Simulation summary

| Formula | Symmetry | Case | Functional | Remark | Substitutional energy [eV] |
|---|---|---|---|---|---|
| FeTaAs | Pnma | substitutional Mo on the Ta site ($\mathrm{Mo_{Ta}}$), sublattice concentration 1/8 | r2SCAN+SOC | doubtful: it includes the strain energy of another functional's geometry | 0.89 |
| ordered Hg$_{0.4}$Zn$_{0.6}$Se$_{0.2}$Te$_{0.8}$ | Cm | substitutional Sb on the Te site ($\mathrm{Sb_{Te}}$) (site 3 of 4), sublattice concentration 1/12 | r2SCAN meta-GGA | - | 1.30 |
| Rb2HgSnTe4 | I-42m | Sr substituting for Rb, 1 in 8 | BLYP | doubtful: it includes the strain energy of another functional's geometry | -0.69 |
| Ag$_5$AuY$_6$ | P2/m | substitutional Ca on the Y site ($\mathrm{Ca_{Y}}$) (14-fold site), sublattice concentration 1/12 | GGA-PBEsol | - | 0.09 |
| In$_2$SrO$_4$ | Fd$\bar{3}$m | substitutional S on the O site ($\mathrm{S_{O}}$), sublattice concentration 1/16 | r2SCAN+D3(BJ)-ATM | - | 1.91 |
| SnCu$_3$ | P6$_3$/mmc | substitutional Ge on the Cu site ($\mathrm{Ge_{Cu}}$), sublattice concentration 1/18 | GGA-PBEsol | doubtful | 0.90 |
| C15 Co$_2$Ti | Fd$\bar{3}$m | substitutional Nb on the Ti site ($\mathrm{Nb_{Ti}}$), sublattice concentration 1/8 | GGA-PBEsol | - | 0.48 |
| Fe2Ir9Ni | P4/mmm | Pd substituting for Ni, 1 in 4 | mBEEF | doubtful: it includes the strain energy of another functional's geometry | -3.24 |
| SnNi$_2$ | P6$_3$/mmc | substitutional Pd on the Ni site ($\mathrm{Pd_{Ni}}$) (11-fold site), sublattice concentration 1/24 | r2SCAN meta-GGA | - | -0.15 |
| ordered AlAs$_{0.75}$Sb$_{0.25}$ | I$\bar{4}$2m | substitutional S on the As site ($\mathrm{S_{As}}$) (site 1 of 2), sublattice concentration 1/15 | SevenNet-0 (machine-learned potential) | - | -0.46 |
| Al$_2$TaTi$_3$N$_2$ | P3m1 | substitutional C on the N site ($\mathrm{C_{N}}$) (next to 3 Ta and 3 Ti), sublattice concentration 1/8 | mBEEF | doubtful: it includes the strain energy of another functional's geometry | 0.97 |
| ordered Ba$_{0.5}$Sr$_{0.5}$PdP | P$\bar{3}$m1 | substitutional As on the P site ($\mathrm{As_{P}}$), sublattice concentration 1/8 | MS2 | doubtful: it includes the strain energy of another functional's geometry | -0.07 |
| Ga$_2$CuNi$_3$Zr$_2$ | P3m1 | substitutional Sn on the Ga site ($\mathrm{Sn_{Ga}}$) (next to 3 Cu and 3 Ni), sublattice concentration 1/8 | GGA-PBEsol | - | 0.30 |
| ZnBeSi$_2$P$_4$ | I$\bar{4}$ | substitutional Cu on the Zn site ($\mathrm{Cu_{Zn}}$), sublattice concentration 1/4 | r2SCAN meta-GGA | - | 1.11 |
| La2SiO5 | P21/c | Ca substituting for La (8-fold site), 1 in 8 | r2SCAN meta-GGA | - | 4.24 |
| Mg5ZnGa2 | P63/mmc | Li substituting for Zn, 1 in 6 | HSE06 hybrid DFT | doubtful | 0.00 |